First-principles data

1. MgPdSr in Pnma, No. 62, (100)-oriented surface, 15.0 Å film: optB88-vdW (remark: doubtful) density of states within about 0.2 eV of the Fermi level 0.483 states/eV per atom
2. LaPdHg in P-62m: PBEsol density of states within about 0.2 eV of the Fermi level 0.680 states/eV per atom
3. AlCr, (110) slab, about 11 Å thick: r²SCAN (remark: doubtful) density of states within about 0.2 eV of the Fermi level 0.574 states/eV per atom, spin polarisation near the Fermi level 9.15 %, largest spin moment on one atom 3.364 μB
4. AgIn4Rh5 in P4/mmm, No. 123: r²SCAN density of states within about 0.2 eV of the Fermi level 0.343 states/eV per atom
5. FePd4 in I4/m, No. 87: r²SCAN+SOC density of states within about 0.2 eV of the Fermi level 0.846 states/eV per atom, largest spin moment on one atom 3.476 μB, largest orbital moment on one atom, in size 0.057 μB
6. SiTaZr, (001) slab, about 7 Å thick (on the ordered crystal's own axes), with Ti for the outermost Zr: r²SCAN density of states within about 0.2 eV of the Fermi level 0.722 states/eV per atom
7. IrRhW2 in P4/mmm, No. 123, (110)-oriented surface, 3.9 Å film: HSE06 (remark: doubtful) density of states within about 0.2 eV of the Fermi level 0.716 states/eV per atom
8. WMo2O6 in P42/mnm, (100) surface, 9.8 Å film: HSE06 density of states within about 0.2 eV of the Fermi level 0.227 states/eV per atom
9. In2La3Zn in P4/mmm, No. 123, (101)-oriented surface, 10.8 Å film: WC density of states within about 0.2 eV of the Fermi level 1.002 states/eV per atom
10. CGaV2 MAX phase, (10-10)-oriented surface, 5.0 Å film: HISS density of states within about 0.2 eV of the Fermi level 0.392 states/eV per atom
11. AgBrCl in Cm, No. 8, 2D form, 2 layers: HSE06+D3(BJ) density of states within about 0.2 eV of the Fermi level 0.592 states/eV per atom
12. VW in Cmmm, No. 65, (100)-oriented surface, 7.7 Å film: PBEsol density of states within about 0.2 eV of the Fermi level 1.208 states/eV per atom, spin polarisation near the Fermi level 17.04 %, largest spin moment on one atom 1.110 μB